Simulation summary

Task: estimate the PBEsol on HSE06 geometries result for Re on Si's site in diamond cubic Si (Fd-3m) (charge +1, spin 1, about Td symmetry, nucleus: Si with 4 Si at 2.35 to 2.36 Å, 4.54 Å from the atom with the most spin, mean of 12 alike) (remark: another electronic state than HSE06's; not a gapped ground state in this method; the isotropic part lacks core polarization).
Answer: isotropic ²⁹Si hyperfine parameter A_iso 0.41 MHz and silicon-29 dipolar hyperfine coupling constant (A∥ − A_iso)/2 -0.13 MHz

Q: What does r²SCAN on HSE06 geometries give for V_{C} in 3C-silicon carbide (3C polytype, charge +1, spin 1/2, about Cs symmetry, nucleus: Si with 3 C at 1.86 to 1.90 Å, 3.22 Å from the atom with the most spin, mean of 2 alike) (remark: the isotropic part lacks core polarization)?
A: The isotropic ²⁹Si hyperfine parameter A_iso is -137 MHz and the silicon-29 dipolar hyperfine coupling constant (A∥ − A_iso)/2 is -17.3 MHz.

Task: estimate the DD-PBE0 on HSE06 geometries result for the O_{i}–O_{N} pair in β-silicon nitride (P6_3/m, hexagonal) (charge 0, spin 1/2, on the N site with 3 Si at a mean 1.73 Å, about Cs symmetry, nucleus: Si with 4 N at 1.73 to 1.77 Å, 2.49 Å from the atom with the most spin) (remark: the isotropic part lacks core polarization).
Answer: isotropic ²⁹Si hyperfine parameter A_iso -2.64 MHz and silicon-29 dipolar hyperfine coupling constant (A∥ − A_iso)/2 -0.58 MHz

Task: estimate the HSE06 result for Cu_{i} in alpha-quartz silica (charge +2, spin 1/2, about C1 symmetry, nucleus: Si with 4 O at 1.57 to 1.69 Å, 2.76 Å from the atom with the most spin, the lower in isotropic coupling's size of 2 such) (remark: the isotropic part lacks core polarization).
Answer: isotropic ²⁹Si hyperfine parameter A_iso 3.51 MHz and silicon-29 dipolar hyperfine coupling constant (A∥ − A_iso)/2 -0.51 MHz